Simulation summary

Compound; Symmetry; Case; Functional; Result; observed
InGaN2; Pmn21; -; PBE; "lattice parameter a 3.387 Å; cell parameter along the b axis 5.945 Å; lattice constant c 5.479 Å"; -
Heusler LiPd2Ge; Fm-3m; -; PBEsol; lattice parameter a 5.999 Å; a = 6.01 Å (Heusler (L2_1A type), X-ray diffraction)
SC16 GaAs; Pa-3; -; PBEsol; lattice parameter a 6.959 Å; -
Al2PSb; P-4m2; -; PBE; "lattice parameter a 4.137 Å; lattice constant c 5.875 Å"; -
GeSi4; C2/m; -; PBEsol; "lattice parameter a 6.710 Å; cell parameter along the b axis 3.876 Å; lattice constant c 15.94 Å"; -
LiRuIn2; Fm-3m; Ag substituting for In, 1 in 16; PBE; "lattice parameter a 6.511 Å; average bond length at the dopant site (8 nearest neighbors) 2.803 Å; change in cell volume per atom -0.599 %"; -
RhCoAl2; P4/mmm; Ni on the Co site (Ni_Co), 25% Ni doping; PBE; "lattice parameter a 2.953 Å; lattice constant c 5.809 Å; average bond length at the dopant site (8 nearest neighbors) 2.515 Å; change in cell volume per atom 0.560 %"; -
CdIrO3; Cmcm; -; PBE; "lattice parameter a 3.191 Å; cell parameter along the b axis 10.15 Å; lattice constant c 7.280 Å; theoretical density 9.931 g/cc; mean distance to the closest neighbouring atom 2.089 Å; average distance from Cd to its 8 nearest neighbors 2.482 Å"; -
GeSi13; R3m; As on the Si site (As_Si) (site 5 of 13), 1/39 substitution; PBE; "lattice parameter a 3.889 Å; lattice constant c 66.55 Å; average bond length at the dopant site (4 nearest neighbors) 2.456 Å; change in cell volume per atom 0.113 %"; -
HfTiO4; P21/m; F substituting for O (site 2 of 4), 6.25% F; PBEsol; "lattice parameter a 6.254 Å; cell parameter along the b axis 3.882 Å; lattice constant c 9.128 Å; average bond length at the dopant site (2 nearest neighbors) 2.020 Å; change in cell volume per atom 0.463 %"; -
BiSbSe3; R3m; Ge on the Sb site (Ge_Sb), 1/7 substitution; PBE+D3(BJ); "lattice parameter a 4.056 Å; lattice constant c 28.47 Å; average bond length at the dopant site (6 nearest neighbors) 2.814 Å; change in cell volume per atom -1.142 %"; -
Pb5S2Se3; I4/mmm; -; PBEsol; "lattice parameter a 4.263 Å; lattice constant c 30.10 Å; theoretical density 8.115 g/cc; mean distance to the closest neighbouring atom 2.967 Å; minimum nearest-neighbour distance 2.922 Å"; -
TiSiC2; P3m1; Nb on the Ti site (Nb_Ti) (site 3 of 4), 1/12 substitution; PBEsol; "lattice parameter a 3.204 Å; lattice constant c 20.93 Å; average bond length at the dopant site (4 nearest neighbors) 2.025 Å; change in cell volume per atom 0.460 %"; -
ScInGa2Se6; P-3m1; -; PBE; "lattice parameter a 3.988 Å; lattice constant c 18.62 Å"; -
NbP; I41md; -; PBE; "lattice parameter a 3.343 Å; lattice constant c 11.43 Å; theoretical density 6.441 g/cc; mean distance to the closest neighbouring atom 2.540 Å; average distance from P to its 6 nearest neighbors 2.544 Å"; a = 3.34, c = 11.408 Å (β), density 6.5 g/cm³ (tetragonal, 298 K)
SnSe; -; (110) film, about 11 Å thick; PBEsol; "lattice parameter a 4.205 Å; cell parameter along the b axis 5.947 Å; mean distance to the closest neighbouring atom 2.857 Å; z_max − z_min of the atomic positions 8.149 Å"; -